Calculated properties

crystal & case & theory & remark & result \\
\hline
thermal ALD cycle Ru(tmm)(CO)$_{3}$ / purge / H$_{2}$O / purge for Ru on Ru(10-15) & doses: 10 Pa for 2 s then 100 Pa for 10 s, with 5 s purges, tmm: trimethylenemethane & a mean-field microkinetic model on optB88-vdW//rev-vdW-DF2 (worse than guessing on published processes) & this model missed its lab check; every site acts as a step edge in the model; the precursor already loosens a ligand as it lands; the model has no sink for the precursor's carbon, so any that stays limits growth; self-limited growth & net GPC (Ru, 200 °C) 2.6 atoms/nm²; net GPC (Ru, 300 °C) 6.5 atoms/nm²; net GPC (Ru, 400 °C) 6.1 atoms/nm² \\
thermal ALD of RuSi on Ru/Si-terminated CsCl-type RuSi(110) from [RuCl2(CO)3]2, then SiCl4, then H2 & doses: 10 Pa for 2 s then 100 Pa for 10 s then 100 Pa for 10 s, with 5 s purges & a mean-field microkinetic model on rev-vdW-DF2 (worse than guessing on published processes) & this model missed its lab check; growth from the precursor alone may be false; the model has no sink for the precursor's carbon, so any that stays limits growth; self-limited growth, off the film's composition & net GPC (Ru, 200 °C) 5.0 atoms/nm²; net GPC (Si, 200 °C) 0.00 atoms/nm²; net GPC (Ru, 300 °C) 5.2 atoms/nm²; net GPC (Si, 300 °C) 0.00 atoms/nm² \\